DFT results

The point defect Pt_i in C-type lanthanum sesquioxide was studied in DFT (r2SCAN), where its distance between Pt and its nearest neighbor O in the +4 charge state equals 2.08 Å, its distance between Pt and its nearest neighbor O in the +2 charge state equals 2.09 Å and its distance between Pt and its nearest neighbor O in the 0 charge state equals 2.01 Å.
The point defect Pt_Nb in zeta-diniobium pentoxide was studied in DD-RSH-CAM, where its distance between Pt and its nearest neighbor O in the -2 charge state equals 1.96 Å, its distance of the Pt atom from the lattice site, charge -2 equals 0.21 Å, its distance between Pt and its nearest neighbor O in the -3 charge state equals 1.97 Å and its distance of the Pt atom from the lattice site, charge -3 equals 0.25 Å.